## Ti2O3 (Cc)
r²SCAN+U results
lead of parallel spins over the best other order: -51 meV per magnetic atom